Calculated properties

When an O atom (of a hydroxyl; neighbours In at 2.17 Å (which has 6 O), In at 2.20 Å (6 O), In at 2.44 Å (6 O); H at 1.020 Å; 1.02 Å from the defect) at interstitial H (charge +1; as a hydroxyl; nearest metals In at 2.5 Å, In at 2.6 Å, In at 2.8 Å, Ga at 2.8 Å and In at 3.1 Å) in amorphous ternary oxide containing indium and gallium in a mole ratio of 2 to 1 is calculated with HSE06 ΔSCF on r2SCAN geometries (remark: a learned potential made the glass; without the cell's charged background, about 0.2 eV higher per unit of positive charge), the core-level O 1s binding-energy shift (relative to its element's mean in the defect-free film) is 1.21 eV.
When an O atom (neighbours In at 2.03 Å (which has 4 O), Zn at 2.05 Å (5 O), In at 2.09 Å (4 O); 2.8 Å from the defect) at an O vacancy holding one H (charge +1; as H on metal; the missing O was bonded to 4 In; nearest metals In at 2.1 Å, In at 2.3 Å, In at 2.5 Å, In at 2.6 Å and Ga at 3.3 Å) in amorphous In-Ga-Zn oxide (In:Ga:Zn = 4:1:1) is calculated with LAK ΔSCF on r2SCAN geometries (remark: not checked against measurements; a learned potential made the glass; without the cell's charged background, about 0.2 eV higher per unit of positive charge), the core-level O 1s binding-energy shift (relative to its element's mean in the defect-free film) is 0.27 eV.
When a random atom in amorphous-phase In2O3 (pristine structure) is calculated with r2SCAN ΔSCF (remark: not checked against measurements; a learned potential made the glass), the core-level O 1s binding-energy shift (relative to its element's mean in the defect-free film, highest of 56 sites) is 0.77 eV, the scatter (1σ) of the core-level O 1s binding-energy shift (over 56 sites) is 0.34 eV, the core-level O 1s binding-energy shift (relative to its element's mean in the defect-free film, mean over the 19 sites where it's bonded to 3 In) is -0.25 eV and the core-level O 1s binding-energy shift (relative to its element's mean in the defect-free film, mean over the 37 sites where it's bonded to 4 In) is 0.16 eV.
When an O atom (bonded to C and Si, and to Ge of the surface) of intact adsorbed SiMe3(OMe) on bare Ge(100) slab with p(2×2) dimer buckling (surface coverage 0.78 nm⁻²) is calculated with r2SCAN ΔSCF on r2SCAN+rVV10 geometries (remark: not checked against measurements), the core-level O 1s binding-energy shift (relative to O bonded to C and Si in gaseous SiMe3(OMe)) is 0.34 eV, the initial-state part of the O 1s shift (relative to O bonded to C and Si in gaseous SiMe3(OMe)) is 2.73 eV and the final-state (screening) part of the O 1s shift (relative to O bonded to C and Si in gaseous SiMe3(OMe)) is -2.39 eV.
We ran PBEsol ΔSCF on HSE06 geometries on an O atom (bonded to 1 H at 1.02 Å and 2 Al at 1.77 to 1.83 Å; bonded to the added H; 4.1 Å into the amorphous Al2O3 from the interface) at interstitial H (charge +1; 4.9 Å into the amorphous Al2O3 from the interface) in a stack of a-HfO2 on a-Al2O3 (remark: atoms' shifts narrowly missed their lab check; one small model of the interface) and found that its core-level O 1s binding-energy shift (relative to the same atom without the defect) is 1.38 eV, its initial-state part of the O 1s shift (relative to the same atom without the defect) is 1.17 eV and its final-state (screening) part of the O 1s shift (relative to the same atom without the defect) is 0.21 eV.
When Ca on Ga's site next to Zr on Ga's site in beta-Ga2O3 (C2/m) (charge 0, on the Ga site with 6 O at 1.94 to 2.07 Å, atom: O with 2 Ga at 1.85 to 2.01 Å, 1 Zr at 2.11 Å and 1 Ca at 2.35 Å, 2.1 Å from the defect) is calculated with HSE06 ΔSCF on r2SCAN geometries (remark: such values missed their lab check), the core-level O 1s binding-energy shift (relative to the same site in the perfect crystal) is -0.11 eV and the core-level O 1s binding-energy shift (relative to the mean over O's sites in the perfect crystal) is -0.01 eV.
We ran r2SCAN ΔSCF on an O atom (neighbours Zn at 1.91 Å (which has 2 O), Zn at 2.00 Å (4 O), Zn at 2.09 Å (4 O), In at 2.24 Å (6 O); 2.84 Å from the defect) at an O vacancy (charge 0; the missing O was bonded to 1 In and 3 Zn; nearest metals Zn at 1.3 Å, Zn at 1.5 Å, Zn at 2.1 Å, In at 2.6 Å and In at 3.4 Å) in amorphous ternary oxide containing indium and zinc in a mole ratio of 1 to 5 (remark: not checked against measurements; a learned potential made the glass; includes a lasting rearrangement of the glass) and found that its core-level O 1s binding-energy shift (relative to its element's mean in the defect-free film) is 0.19 eV.
We ran r2SCAN ΔSCF on a hydroxyl's O at interstitial H (charge -1; with two electrons trapped on metals) in amorphous multicomponent oxide with In, Ga and Zn cations in a mole ratio of 3:2:1 (remark: a learned potential made the glass; without the cell's charged background, about 0.2 eV higher per unit of positive charge; most sites may ionize in a larger cell; some sites aren't minima in HSE06; some sites include a lasting rearrangement of the glass; most sites are probably less stable than at charge +1) and found that its core-level O 1s binding-energy shift (relative to its element's mean in the defect-free film, mean over 32 sites) is 1.14 eV, its core-level O 1s binding-energy shift (relative to its element's mean in the defect-free film, lowest of 32 sites) is 0.41 eV, its core-level O 1s binding-energy shift (relative to its element's mean in the defect-free film, highest of 32 sites) is 2.40 eV, its core-level O 1s binding-energy shift (relative to its element's mean in the defect-free film, mean over the 9 sites where it's bonded to 2 In and 1 Ga) is 1.27 eV, its core-level O 1s binding-energy shift (relative to its element's mean in the defect-free film, mean over the 3 sites where it's bonded to 2 In and 1 Zn) is 1.23 eV and its core-level O 1s binding-energy shift (relative to its element's mean in the defect-free film, mean over the 3 sites where it's bonded to 3 In) is 1.07 eV.
We ran PBEsol ΔSCF on r2SCAN+rVV10 geometries on an O atom (in C2H3O2; bonded to C, and to La of the surface; accepting an H bond from O; one of 2 alike) of reacted acetic acid (split into C2H3O2 (on La) and H (on O)) on hydroxylated (0001) surface of hexagonal La2O3 with 10.0 OH groups per nm² (surface coverage 0.83 nm⁻²) (remark: its lab check passed, but had no case like this; one of several forms of this termination; the surface is metastable, as it has a lower form; the substrate's O line converged slowly; other products may be lower; a little less sure, as it converged slowly) and found that its core-level O 1s binding-energy shift (relative to the substrate's own line) is 3.09 eV.
We ran HSE06 ΔSCF on r2SCAN geometries on an O atom (neighbours Ga at 1.91 Å (which has 4 O), Ga at 1.92 Å (4 O), In at 2.28 Å (5 O), In at 2.38 Å (6 O)) in amorphous multicomponent oxide with In, Ga and Zn cations in a mole ratio of 1:2:1 (melt-quench model no. 5, without defects) (remark: not checked against measurements; a learned potential made the glass) and found that its core-level O 1s binding-energy shift (relative to its element's mean in the defect-free film) is 0.70 eV.
When an O atom (bonded to 1 P at 1.65 Å and 1 Si at 1.67 Å with an angle of 158°; bonded to the added P; 0.1 Å into the Si from the interface) at a Si dangling bond (backed by two Si and one O) with P in place of the Si (charge 0; 0.5 Å into the Si from the interface) in a stack of Al2O3/Si(001) stack is calculated with PBEsol ΔSCF on HSE06 geometries (remark: atoms' shifts narrowly missed their lab check; one small model of the interface), the core-level O 1s binding-energy shift (relative to the same atom without the defect) is 0.13 eV, the initial-state part of the O 1s shift (relative to the same atom without the defect) is 0.35 eV and the final-state (screening) part of the O 1s shift (relative to the same atom without the defect) is -0.22 eV.
We ran PBEsol ΔSCF on r2SCAN+rVV10 geometries on an O atom (in C11H20O2; bonded to H and C; donating an H bond to O) of reacted 2,2,6,6-tetramethyl-3,5-heptanedione (enol) (turned into C12H23O2 (with CH3 from the slab, on Si)) on amorphous SiO2 terminated with 2.1 OSiMe3 and 2.1 OH per nm² (surface coverage 0.69 nm⁻²) (remark: not checked against measurements; one small patch, and a learned potential made the glass; the surface is metastable, as it has a lower form; other products may be lower) and found that its core-level O 1s binding-energy shift (relative to O bonded to H and C in gaseous Hthd) is -0.96 eV.